Computed values

Formula & Symmetry & System & Method & Result & measured \\
\hline
defect chalcopyrite CdGa2Se4 & I-4 & - & r2SCAN meta-GGA & a-axis length 5.818 Å; c lattice constant 10.82 Å & a = 5.73 Å (thiogallate type (defect chalcopyrite)) \\
InCu3O2 & R-3m & Zn substituting for Cu, 1 in 12 & DFT (PBEsol) & a-axis length 5.773 Å; c lattice constant 9.577 Å; average distance from the dopant site to its 2 nearest neighbors 1.974 Å; ΔV_atom/V_atom -0.483 % & - \\
MnCl2 & C2/m & O substituting for Cl, 1 in 24 & rVV10 & a-axis length 6.324 Å; b-axis length 3.645 Å; c lattice constant 6.171 Å; average distance from the dopant site to its 3 nearest neighbors 1.971 Å; ΔV_atom/V_atom -1.834 % & - \\
rhombohedral Li2RhPtGa4 & R-3m & - & DFT (PBE) & a-axis length 4.334 Å; c lattice constant 21.31 Å; mass per unit volume 8.492 g/cm^3; average nearest-neighbour interatomic distance 2.631 Å; separation of the closest pair of atoms 2.615 Å & - \\